Simulation summary

We ran MACE-MPA-0+D3(BJ) (machine-learned potential) on tetragonal potassium lithium scandium chloride K2LiScCl6 (No. 87) and found that its compression modulus is 28 GPa. When Pb incorporated on the Sc sublattice in rhombohedral lutetium scandium aluminum oxide Lu2ScAlO6 (No. 146) (1 in every 4 substituted) is calculated with DFT (PBEsol), the net spin magnetic moment per cell is 0.926 μ_B and the largest local magnetic moment (spin contribution) is 0.157 μ_B. When orthorhombic Ru-Rh compound Ru15Rh (No. 38) is calculated with r2SCAN meta-GGA, the DOS near E_F (about ±0.4 eV) is 0.797 states/eV per atom. We ran HSE06 hybrid DFT on the (100) surface of CdHg2S3 (Imm2) (8.3 Å film) and found that its electron affinity (EA) is 4.43 eV. When a neutral Pt vacancy defect (site 4 of 4) in triclinic Y-Pt-Cu compound Y3Pt8Cu (No. 1) (36 atoms per supercell) is calculated with HSE06 hybrid DFT, the DOS near E_F (about ±0.4 eV) is 0.454 states/eV per atom. When I incorporated on the At sublattice (2-fold site) in a sheet of LaAt3 (1 in every 24 substituted) is calculated with DFT-LDA, the electron affinity (EA) is 3.99 eV. When the (11-20) surface of Ca4MgTe5 (R-3m) (8.8 Å film) is calculated with HSE06 hybrid DFT, the electron affinity (EA) is 2.45 eV. We ran HSE12s on the (001) surface of Sc5S2 (C2/c) (6.2 Å film) and found that its DOS near E_F (about ±0.2 eV) is 0.889 states/eV per atom. We ran DFT (PBEsol) on monoclinic manganese ruthenium silicide MnRu7Si4 (No. 8) (middle dopant–dopant configuration) and found that its length of lattice vector a is 10.54 angstrom, its unit-cell edge length b is 7.882 angstrom, its lattice constant c is 9.065 angstrom and its minimum Mn–Mn separation is 3.837 angstrom. When Mg incorporated on the Y sublattice in AlB2-type YSi2 (1 in every 8 substituted) is calculated with HSE06 hybrid DFT, the ΔE_sub is 2.85 eV. We ran HSE12s on hexagonal Nb-Cu-Al compound Nb2Cu3Al (No. 194) and found that its DOS near E_F (about ±0.4 eV) is 0.561 states/eV per atom, its spin polarization P close to the Fermi level is -48.12 % and its largest local magnetic moment (spin contribution) is 0.745 μ_B. When a neutral Ni vacancy defect (site 1 of 4) in orthorhombic Mn-Pt-Ni compound MnPt2Ni5 (No. 47) (32 atoms per supercell) is calculated with DFT (PBEsol), the DOS near E_F (about ±0.4 eV) is 1.427 states/eV per atom, the spin polarization P close to the Fermi level is -20.92 %, the net spin magnetic moment per cell is 25.9 μ_B and the largest local magnetic moment (spin contribution) is 3.251 μ_B. When trigonal tantalum niobium nitride TaNbN (No. 164) is calculated with OFR2, the DOS near E_F (about ±0.2 eV) is 0.443 states/eV per atom. When V substituting for Mo in MoCu (P4/mmm) (1 in 16) is calculated with DFT (PBEsol), the ΔE_sub is -0.28 eV. When neutral Ar at an interstitial site in trigonal thallium aluminum molybdenum oxide TlAlMo2O8 (No. 164) (36 atoms per supercell) is calculated with DFT (PBEsol), the calculated maximum bandgap in the neighbourhood of the Fermi energy is 3.939 eV and the calculated HOMO-LUMO gap is 3.939 eV. When tetragonal BaCa3Sb2O (No. 107) is calculated with DFT-LDA, the electron band mass is 0.14 m₀.